Simulation summary

r2SCAN meta-GGA gives Zr3CoSi3 (space group C2/m) an average Bader volume of Zr of 14.8 Å³, an average Bader volume of Co of 14.0 Å³ and an average Bader volume of Si of 19.0 Å³.